When an O atom (bonded to C, and to Ti of the surface; one of 2 alike) of intact adsorbed CO2 on bare TiN(100) (coverage 0.86 per nm²) is calculated with PBEsol ΔSCF on r2SCAN+rVV10 geometries (remark: its lab check passed, but had no case like this), the O 1s binding energy (referenced to the Fermi level, calibrated to one measured line) is 531.45 eV.